Simulation summary

Calculations on the Pd (001) surface (space group Fd-3m, cubic) (4.8 Å film) with DFT-PBEsol yield a mean density of states in a window of roughly ±0.2 eV centred on E<sub>F</sub> of 1.948 states/eV per atom.
With DFT-PBE, we obtain for L10 MnGa (space group P4/mmm, tetragonal) a mean density of states in a window of roughly ±0.2 eV centred on E<sub>F</sub> of 0.447 states/eV per atom, an average Fermi velocity of 5.310 10⁵ m/s, a degree of spin polarisation around E<sub>F</sub> of -26.59 % and a largest single-site spin moment (m<sub>max</sub>) of 2.290 μ_B.